DFT results

DFT (r2SCAN) predicts that VCr2Mn3 (P4/mmm) has a density of states within about 0.2 eV of the Fermi level of 1.219 states/eV per atom.